Simulation summary

formula & space group & method & result \\
\hline
ErPt$_2$Al$_3$ & P6/mmm, hexagonal & r2SCAN & shear modulus 78 GPa; Young's modulus 198 GPa \\
clinoenstatite-type MgGeO$_3$(130) slab & - & r2SCAN & surface energy 1.13 J/m² \\
NaHf$_4$Nb$_6$Sn$_4$C$_8$(001) slab & P2/m, monoclinic & r2SCAN & surface energy 0.35 J/m² \\
Cs2ZnTe2 & Ibam & r²SCAN+rVV10 & mean surface energy of the equilibrium shape 0.24 J/m²; share of the equilibrium shape on its main form of face 30 %; flatness of the equilibrium shape 1.21; elongation of the equilibrium shape 1.44; sphericity of the equilibrium shape 0.89; formation energy of a 5 nm particle -0.997 eV per atom \\